Simulation summary

monoclinic C8H12Cl2CuN6 in P2_1/c by r2SCAN+rVV10 -> saturation magnetization 0.038 T